Calculated properties

Ti₂CN [P6̄m2, No. 187] / DFT-PBEsol / E_form -1.24 eV/atom
MgGeN2 [P3m1] / DFT-PBEsol / E_form -0.49 eV/atom